DFT results

[B2GP-PLYP-D3(BJ)//ωB97X-D3(BJ)] gas-phase ion-pair formation e⁻ + Sn(tBu) → Sn⁻ + tBu⁺ + e⁻ (remark: not checked against measurements): thermochemical threshold energy at 0 K = 7.42 eV
[PBE0-D3(BJ)//ωB97X-D3(BJ)] gaseous AlMe3(PH3), name: trimethyl(phosphine)aluminium (remark: not checked against measurements; the ion is at best metastable; a dipole-bound anion wouldn't show in this basis): adiabatic electron affinity = -0.07 eV
[r2SCAN] monoclinic hafnium(IV) oxide, Cr at an interstitial site (Cr_i) (remark: this charge state isn't settled): distance from the Cr atom to its nearest neighbour, O (charge -1) = 2.02 Å
[HSE06-D3(BJ) on r2SCAN+rVV10 geometries] parallel-stacked bilayer H-MoTe2 (AbA BcB), at +2% biaxial strain, sites lettered from the bottom, anions in capitals (remark: not checked against measurements): electrostatic potential step (vacuum above minus below) = -60.6 mV